At the vdW-DF2 level, Lu4Te3S3 (#6) (remark: doubtful: the cell and its end members may not have kept one structure) shows a formation energy referenced to the P21/m phases of Lu2Te3 and Lu2S3 of 33.91 meV atom⁻¹.